Simulation summary

| formula | case | method | remark | lower limit of log10 of the uptake rate on W(110) over that on Si3N4 (250 °C) | lower limit of log10 of the uptake rate on W(110) over that on Si3N4 (400 °C) | upper limit of log10 of the uptake rate on W(110) over that on Si3N4 (250 °C) | upper limit of log10 of the uptake rate on W(110) over that on Si3N4 (400 °C) |
|---|---|---|---|---|---|---|---|
| clean W(110) vs. a-Si₃N₄ bearing 4.3 NH₂/nm² and 4.3 NH/nm² | initial uptake of WCl5 after the inhibitor acetic acid (100 Pa; a layer with a one-molecule gap in each cell wherever it stays), precursor at 10 Pa | transition-state theory on rev-vdW-DF2//r2SCAN+rVV10 (no better than guessing on published processes) | this method missed its lab check on sticking probabilities; first steps on ideal surfaces, not a film's selectivity; one patch of a glass that a learned potential made; the limits are for a further step that takes 1 s or no time; the slab has a lower form; this approach missed its lab check on selectivity; uptake on Si3N4 is rough; uptake on W(110) is rough | -7.8 | -6.0 | -5.5 | -4.2 |